First-principles data

1. Bi2 Cl1 S1 Sc1 Se3 (Cm, #8): HSE06 hybrid DFT (remark: doubtful: it includes the strain energy of another functional's geometry) energy of mixing from ScBi2S4Cl and ScBi2Se4Cl in the C2/m structure -1.592 meV/atom